First-principles data

In2Mg2Ca3, (001) surface slab, ≈10-Å-thick layer with the outermost Ca substituted by Li, indices in the ordered crystal's lattice basis / HSEsol / average DOS within approximately ±0.2 eV of the Fermi level 0.542 states/eV per atom
cubic ZnYMgCa (space group F-43m, No. 216), (110) slab, 7.8-Å-thick slab / DFT-r2SCAN / average DOS within approximately ±0.2 eV of the Fermi level 1.036 states/eV per atom